Compound  Symmetry  Case  Theory  Isotropic ¹³C hyperfine coupling constant [MHz]  Anisotropic ¹³C HFC A$_{aniso}$ (A∥ = A$_{iso}$ + 2A_aniso) [MHz]  Local spin population from Voronoi analysis [electrons]
4H-carborundum  P6$_3$mc, no. 186  Ni$_\text{i}$ defect, 4H polytype, charge +2, spin 1, about C3v symmetry, nucleus: C with 4 Si at 1.88 to 1.90 Å, 5.0 Å from the atom with the most spin, mean of 6 alike  PBEsol on HSE06 geometries  1.74  0.38  0.006